DFT results

cubic LaCu₃Rh₄O₁₂ (space group Im3̄) by r²SCAN -> ΔHf -1.27 eV per atom
tetragonal In₄Se₅S (space group I4̄m2) by r²SCAN -> ΔHf -0.69 eV per atom
cubic Ru₂GaGe (space group Fm3̄m) by r²SCAN -> ΔHf -0.30 eV per atom
tetragonal Zn₇Ni₈Mn(CN)₃₂ (space group P4̄2m) by r²SCAN -> ΔHf 0.16 eV per atom
hexagonal Al₄Sb₃As (space group P6₃mc) by r²SCAN+rVV10 -> ΔHf -0.31 eV per atom
orthorhombic ZnRe₂N₄ (space group Pbcm) by r²SCAN -> ΔHf -0.19 eV per atom
Pt4Sc3InO14 (space group R-3m) by r²SCAN -> ΔHf -1.93 eV per atom
hexagonal HfRe₃N₆ (space group P6₃/mcm) by r²SCAN -> ΔHf -0.55 eV per atom
Hf12Pb5B6Bi4 (space group P-62m) by r²SCAN -> ΔHf -0.48 eV per atom
ScHfN2 (space group P4/mmm) by r²SCAN -> ΔHf -2.11 eV per atom
tetragonal Li₄UO₅ (space group I4/m) by r²SCAN+rVV10 -> ΔHf -2.73 eV per atom; vs experimental value: formation enthalpy = -2639.4 kJ/mol (298.15 K, solution calorimetry)
rhombohedral magnesium hafnate (space group R3c) by r²SCAN -> ΔHf -3.44 eV per atom
monoclinic CaMnSiO₅ (space group C2/c) by B3LYP -> ΔHf -2.73 eV per atom
trigonal Rb₂CaHgF₆ (space group P3̄m1) by r²SCAN -> ΔHf -2.91 eV per atom
Sr16Ge3As2Te7 (space group P1) by r²SCAN+rVV10 -> ΔHf -1.45 eV per atom
triclinic TlGa₈Br₈Cl₇ (space group P1) by rev-vdW-DF2 -> ΔHf -0.88 eV per atom
tetragonal Mo₅InB₅ (space group I4̄m2) by r²SCAN -> ΔHf -0.46 eV per atom
tetragonal Ac₂Pd₆Si (space group P4mm) by r²SCAN -> ΔHf -0.83 eV per atom
tetragonal Ti₃Ge (space group I4̄) by r²SCAN -> ΔHf -0.49 eV per atom
rhombohedral CsZr₄N₅ (space group R3m) by r²SCAN+rVV10 -> ΔHf -1.71 eV per atom
cubic Na₃TaSe₄ (space group I4̄3m) by r²SCAN+rVV10 -> ΔHf -1.14 eV per atom
orthorhombic TaSi₂AsP₃ (space group Pnma) by r²SCAN -> ΔHf -0.30 eV per atom
cubic Fe₃Pd (space group Pm3̄n) by r²SCAN -> ΔHf -0.01 eV per atom
tetragonal Ag₄TeSe₅ (space group I4/m) by r²SCAN -> ΔHf -0.08 eV per atom
YB3C3 (space group Pm-3n) by HSE -> ΔHf -0.11 eV per atom
tetragonal GaGe₂As (space group I4̄2d) by r²SCAN+rVV10 -> ΔHf -0.05 eV per atom
orthorhombic Rb₂ZnBe₂Te₄ (space group Ibam) by r²SCAN+rVV10 -> ΔHf -0.76 eV per atom
L12 Ni3Pd (space group Pm-3m) by r²SCAN -> ΔHf 0.04 eV per atom
monoclinic Ba₃Bi₂O₈ (space group C2/c), no spin by r²SCAN -> ΔHf -1.94 eV per atom
Sc2OsSi2 (space group C2/m) by r²SCAN -> ΔHf -0.88 eV per atom
monoclinic HgCdGeS₄ (space group Pc) by HSE06+D3 -> ΔHf -0.46 eV per atom
hexagonal Re₃Ir₄ (space group P6₃/m) by r²SCAN -> ΔHf -0.24 eV per atom